DFT results

| Compound | Space group | System | Method | Remark | Result |
|---|---|---|---|---|---|
| tetragonal Pt$_5$InP | P4/mmm, #123 | point defect V$_{\mathrm{Pt}}^{×}$ (12-fold site), 28-atom supercell | GGA-PBEsol | - | electronic density of states near the Fermi level (within about 0.4 eV) 0.254 states/eV per atom |
| monoclinic In$_2$GaAs$_3$ | Cc, #9 | - | vdW-DF-C09 | doubtful: it includes the strain energy of another functional's geometry | ΔE$_f$ -0.23 eV per atom |